Computed values

Crystal & Symmetry & Theory & Maximum local spin moment [μ_B] \\
\hline
Pb$_2$NiMoO$_6$ & Fm-3m, #225 & PBE+U & 1.730 \\
Zn$_2$CrMnF$_{10}$ & P2$_1$/c, #14 & PBE+U & 3.850 \\
FeBiP & P21/c & GGA-PBE & 0.000 \\
Cs$_2$Co$_3$ZrF$_{12}$ & R-3m, #166 & r2SCAN meta-GGA & 2.760 \\
Fe2VAs3O12 & Cmm2 & PBE+U & 4.290 \\
ZnFeSe$_2$ & P-4m2, #115 & rev-vdW-DF2 & 2.835 \\
H2FeSeO5 & C2/c & HSE06 hybrid DFT & 3.698 \\
Mn$_2$PBr & Cm, #8 & HSE06 hybrid DFT & 4.184 \\